stannite-type Cu<sub>2</sub>GeS<sub>4</sub>Zn was studied in derived from a search for surface states (r²SCAN), where its semi-local surface gap normalised to the bulk value, E<sub>g</sub>,surf/E<sub>g</sub>,bulk equals 100 %.
SrCaGe (space group Pnma) (start: r²SCAN) was studied in G₀W₀@r²SCAN, where its minimum direct gap from r²SCAN-based G₀W₀ equals 1.04 eV and its difference between the direct and fundamental band gaps (G0W0 from r2SCAN) equals 0.02 eV.
Within DFT (r2SCAN), VGe2 (space group P6222) is found to have an enthalpy of formation of -0.13 eV atom⁻¹.
Within DFT (r2SCAN), the trigonal Mo<sub>4</sub>Nb<sub>2</sub>W<sub>3</sub> (11-22) surface (space group P-3m1, trigonal) is found to have a surface energy of 3.53 J/m^2.
cubic ordered GaAs<sub>0.75</sub>P<sub>0.25</sub> (space group P-43m, cubic) was studied in G₀W₀@r²SCAN (with r²SCAN's spin-orbit coupling added), where its smallest direct bandgap in single-shot GW (G₀W₀) with spin–orbit effects equals 1.70 eV and its calculated direct QP gap minus fundamental QP gap (G_0W_0, SOC included) equals 0.00 eV.
Nd4SmN4 (space group C2/m) was studied in DFT (r2SCAN), where its enthalpy of formation equals -1.45 eV atom⁻¹.
BaY2PdO5 (space group P4/mbm) was studied in hybrid DFT (HSE06), where its magnetic moment per atom equals 0.00 μB/atom.
Within r²SCAN+rVV10, Ni3Cu7 (space group C2/m) is found to have a Wulff shape elongation of 1, a flatness of the crystal's equilibrium form of 1, a surface energy weighted by Wulff facet area fractions of 2.198 J/m^2, a formation energy of a 5 nm nanoparticle of 0.232 eV atom⁻¹ and an equilibrium morphology sphericity of 0.93.
tetragonal HfN<sub>2</sub>Ta (space group P4/mmm, tetragonal) was studied in r²SCAN+rVV10, where its enthalpy of formation equals -1.51 eV atom⁻¹.
Within DFT (r2SCAN), rhombohedral AgAl<sub>2</sub>Pr (space group R-3m, rhombohedral) is found to have a V/N of 20.8 Å3/atom.
Within r²SCAN+rVV10, Na5TlF8 (space group I-4) is found to have a mass per unit volume of 4.82 g/cc, an E<sub>hull</sub> (compound itself excluded from the hull) of 15 meV per atom and a crystal binding energy relative to isolated atoms of 3.81 eV atom⁻¹.
Within DFT (r2SCAN), La2Ir3Al (space group R-3m) is found to have a bulk modulus B of 148 GPa.
Within DFT (r2SCAN), the (112) surface of CsYSe4 (space group P4/nbm) is found to have a surface energy of 0.37 J/m^2.
Within DFT (r2SCAN), orthorhombic CaHfO<sub>3</sub> (space group Pnma, orthorhombic) is found to have a Wulff shape elongation of 1.04, a flatness of the crystal's equilibrium form of 1.01, a relative area of the most exposed facet family in the Wulff construction of 41 %, a surface energy weighted by Wulff facet area fractions of 1.45 J/m^2, a formation energy of a 5 nm nanoparticle of -3.507 eV atom⁻¹ and an equilibrium morphology sphericity of 0.937.
Within r²SCAN+rVV10, monoclinic Cs<sub>3</sub>STe<sub>2</sub> (space group C2/m, monoclinic) is found to have a shear modulus G of 4 GPa and a Young's modulus of 9 GPa.
Within RPBE, the perovskite CaO<sub>3</sub>Ru (010) surface is found to have an energy of oxygen adsorption with the revised Perdew–Burke–Ernzerhof (RPBE) functional of 1.29 eV, an energy of adsorption of CO (GGA-RPBE) of -1.44 eV and an O adsorption energy minus CO adsorption energy (RPBE) of 2.73 eV.
the orthorhombic B<sub>3</sub>Mo<sub>2</sub>NiW (001) surface (space group Cmcm, orthorhombic) (no spin) was studied in DFT (r2SCAN), where its surface energy equals 3.31 J/m^2.
Within HSE06 with spin-orbit coupling, monoclinic Ca<sub>2</sub>Ge<sub>3</sub>O<sub>8</sub> (space group C2/m, monoclinic) is found to have a minimum direct gap minus fundamental gap from HSE06 with spin-orbit coupling of 0.32 eV and an E<sub>g</sub>(HSE06) − E<sub>g</sub>(HSE06+SOC) of 0.00 eV.
the monoclinic Bi<sub>4</sub>Pb<sub>5</sub> (110) surface (space group C2/m, monoclinic) was studied in r²SCAN+rVV10, where its surface energy equals 0.42 J/m^2.
Within DFT (r2SCAN), the (210) surface of CaSmGa (space group Pnma) is found to have a workfunction of 3.04 eV.
Within DFT (r2SCAN), the tetragonal Si<sub>2</sub>TaTi<sub>2</sub> (111) surface (space group P4/mbm, tetragonal) is found to have a workfunction of 4.32 eV.
monoclinic IrO<sub>4</sub>Tm (space group P2/c, monoclinic) was studied in DFT (r2SCAN), where its V/N equals 12.1 Å3/atom.
Within DFT (r2SCAN), a neutral La monovacancy (V<sub>La</sub>) in tetragonal Ge<sub>4</sub>IrLa<sub>2</sub>Ni<sub>3</sub> (space group P4mm, tetragonal) is found to have a ΔM<sub>tot</sub> per vacancy of 0.00 μ_B.
hexagonal Hf<sub>2</sub>S (space group P6<sub>3</sub>/mmc, hexagonal) was studied in DFT (r2SCAN), where its bulk modulus B equals 140 GPa.